Computed values

* monoclinic ordered Fe5Sn0.5Si0.5 (space group C2/m, no. 12): MACE-MPA-0 (machine-learned potential) transverse speed of sound in a polycrystal 3.090 km/s, elastic Debye temperature 445.5 K
* monoclinic Cd6Te4SSe (space group Cm, no. 8): Stillinger-Weber (force field) transverse speed of sound in a polycrystal 2.016 km/s, elastic Debye temperature 212.5 K